{"formula": "rock-salt ZnO", "sg": "Fm-3m", "xc": "DFT-r2SCAN", "shear modulus [GPa]": 75, "Young's modulus [GPa]": 198, "experiment": "ZnO (hexagonal, P63mc): shear modulus 45 GPa (293 K, polycrystal average from single-crystal data), Young's modulus 122 GPa (293 K, polycrystal average from single-crystal data)"}